{"compound": "low-density a-InGaZnO4 (ρ = 5.53 g/cm³)", "system": "Zn atom (bonded to 4 O; 2.68 Å from the defect) at interstitial H (charge -1; as a hydroxyl; nearest metals Zn at 2.4 Å, Zn at 2.5 Å, Zn at 2.7 Å, In at 3.2 Å and Ga at 3.3 Å)", "method": "LAK on r²SCAN geometries", "remark": "such values missed their lab check; a learned potential made the glass; it may ionize in a larger cell; metals trap two of the electrons, and in HSE06 such forms are almost never as stable as charge +1; includes a lasting rearrangement of the glass", "nuclear quadrupole coupling constant C_Q of ⁶⁷Zn [MHz]": -12.2}